* Aurivillius-phase Ta2Bi2SrO9 (Cmc21), Cu incorporated on the Bi sublattice (Cu_Bi): HSE06 d_min(Cu–O), q = -1 1.91 Å, off-centre displacement of the Cu atom at charge -1 1.05 Å, d_min(Cu–O), q = -2 2.01 Å, off-centre displacement of the Cu atom at charge -2 0.67 Å
* alpha-quartz GeO2, Cu incorporated on the Ge sublattice (Cu_Ge): HSE06 d_min(Cu–O), q = +2 1.76 Å, off-centre displacement of the Cu atom at charge +2 0.87 Å, d_min(Cu–O), q = -1 1.82 Å, off-centre displacement of the Cu atom at charge -1 0.16 Å, d_min(Cu–O), q = -2 1.91 Å, off-centre displacement of the Cu atom at charge -2 0.10 Å